| formula | space group | case | method | remark | result |
|---|---|---|---|---|---|
| uranium oxyselenide (UOSe) | P4/nmm | Cl incorporated on the Se sublattice, 25% Cl doping | rev-vdW-DF2+U | doubtful | electronic DOS in a window of about ±0.4 eV centered on the Fermi energy 0.279 states/eV per atom; spin polarization ratio near the Fermi energy 84.02 % |
| (100) VMn2Al5 surface | I4/mmm | t_film = 5.7 Å | SevenNet-0 (machine-learned potential) | - | surface formation energy 1.46 J m⁻² |
| sodium cyanamide (Na2CN2) | C2/m | (010)-oriented surface, t_film = 14.8 Å | r2SCAN+rVV10 | - | CBM depth below vacuum 1.25 eV |
| K5AuCl4 | C2/m | - | TASK | - | me* 0.96 m₀ |